Ta2Ru3Co3 (P-4m2), Pt substituting for Co (next to 4 Co, 4 Ru and 4 Ta), 1 in 12 | DFT (PBEsol) | mean density of states in a window of roughly ±0.4 eV centred on EF 1.058 states/eV per atom
PdIn2(111) (#225), 11.0 Å film | DFT (PBEsol) | workfunction 4.05 eV